Simulation summary

Al<sub>3</sub>Ru<sub>4</sub>Sn [Pmmm, no. 47], on the lattice of Ru4Al3Ge by DFT-r2SCAN → λ<sub>ep</sub> 0.335, electron mean free path (EMFP) at 300 K 9.684 nm
C11b Cr2Al [I4/mmm], +1.6% biaxial strain in the (110) plane by DFT-HSE06 → theoretical electronic band gap 0.00 eV
PtRh [P4/nmm, no. 129] by DFT-r2SCAN → DOS near E<sub>F</sub> (about ±0.2 eV) 1.568 states/eV per atom, ⟨v<sub>F</sub>⟩ 3.577 10⁵ m/s, orientationally averaged unscreened plasma frequency 7.460 eV, ab-plane unscreened plasma frequency 7.825 eV, bare c-axis plasma frequency ω<sub>p</sub>,c 6.670 eV, mean ρ<sub>0</sub> × λ over crystal directions 4.591 10⁻¹⁶ Ω m²
Al<sub>3</sub>Co<sub>2</sub>Cu [P4/mmm, no. 123] by HISS → elastic stiffness coefficient c<sub>33</sub> 217.0 GPa, elastic stiffness coefficient c<sub>44</sub> 143.7 GPa, Poisson's ratio (Hill) 0.223, v<sub>L</sub> (polycrystal) 7.214 km s⁻¹, aggregate shear-wave velocity V<sub>S</sub> 4.308 km s⁻¹, Debye temperature from elastic wave velocities 626.8 K
Si2MoWO10 [P-1] by DFT-HSE06 → volume 12.8 Å³/atom
A15 Nb<sub>3</sub>Te by PBEsol+DMFT → largest screened d-shell local moment in the paramagnetic phase 0.090 μ_B, max. d-shell μ<sub>inst</sub> 1.731 μ_B, quasiparticle mass enhancement 1/Z 1.098
TaW [Cmmm, no. 65] by BLYP → DOS near E<sub>F</sub> (about ±0.2 eV) 0.776 states/eV per atom, ⟨v<sub>F</sub>⟩ 6.295 10⁵ m/s
HfNb<sub>8</sub>Ti [Cmmm, no. 65] by OFR2 → volume 17.9 Å³/atom
NPtV<sub>3</sub> [Pmmm, no. 47] by DFT-HSE06 → DOS near E<sub>F</sub> (about ±0.2 eV) 0.423 states/eV per atom
TaTiMo2P4 [Pmm2] by DFT-HSE06 → Debye temperature from elastic wave velocities 577.5 K
Al<sub>2</sub>GaIn<sub>2</sub>Sb<sub>5</sub> [R3m, no. 160] by GAM → E<sub>f</sub> 0.11 eV/atom
Pb<sub>5</sub>S<sub>6</sub>Zn [P-3m1, no. 164] by DFT-PBEsol → elastic stiffness coefficient c<sub>11</sub> 70.38 GPa, elastic stiffness coefficient c<sub>12</sub> 68.62 GPa, elastic stiffness coefficient c<sub>13</sub> 51.25 GPa, elastic stiffness coefficient c<sub>33</sub> 94.97 GPa, elastic stiffness coefficient c<sub>44</sub> 34.00 GPa
CrB-type tungsten monoboride, -0.5% uniaxial strain along [001] by DFT-r2SCAN → longest W bond length in the first coordination shell 2.494 Å, mean lateral strain ε<sub>lat</sub> 0.153 %
BaLaP<sub>2</sub>Pd<sub>2</sub> [P-3m1, no. 164], at 3 GPa by DFT-HSE06 → softest optical mode frequency at q = 0 (negative if unstable) 73.57 cm^-1
NaZnP [P63/mmc] by SCAN0 → theoretical E<sub>g</sub>^dir 2.926 eV
CuAg2O [C2/m] by DFT-r2SCAN → DOS near E<sub>F</sub> (about ±0.4 eV) 0.275 states/eV per atom, Γ-point frequency of the computational cell's topmost phonon branch 433.6 cm^-1, ΔH<sub>mix</sub> relative to Ag<sub>3</sub>O (P-31m) and Cu<sub>3</sub>O (P-31m) 11.87 meV/atom